DFT-r2SCAN run on InNZr₂ MAX phase, Zr 3d photoelectron line, reference: zirconium, in space group 194 finished: BE relative to E_F = 179.27 eV, binding energy shift ΔE_B = 0.47 eV, initial-state contribution to the core-level shift = 0.38 eV, screening contribution to ΔE_B = 0.10 eV